Task: estimate the HSE06 hybrid DFT result for C1 N4 Zr2 (space group P-3m1).
Answer: calculated E_g 3.1 eV